Calculated properties

Formula  Symmetry  System  Theory  Result
In2PI  P-6m2  pressure: 4 GPa  PBE+D2  calculated E_gap 0.00 eV
GaAlAsP  Pmm2  pressure: 3 GPa  GW (G0W0@PBE)  calculated direct gap E_g,dir 2.072 eV
Al4TeSe2S  P3m1  (0001) plane strained biaxially by -1.5%  PBE+D3(BJ)  lattice parameter a 3.714 Å; unit cell dimension c 16.44 Å; theoretical density 3.598 g/cm3; avg. NN distance r_NN 2.458 Å; min. Te–1NN distance 2.592 Å; maximum first-shell Te–neighbour separation r_max 2.592 Å
MgTc4O8  R-3m  -  SevenNet-l3i5 (machine-learned potential)  frequency of the lowest Γ-point optical mode (negative values denote imaginary frequencies) -291.5 cm⁻¹